DFT results

Calculations on a N-for-Se substitution (site 4 of 5) in a sheet of Pt4S3Se5 (20% N) with hybrid DFT (HSE06) yield a calculated widest gap in the density of states around EF of 0.905 eV and a calculated energy gap between occupied and unoccupied states of 0.000 eV.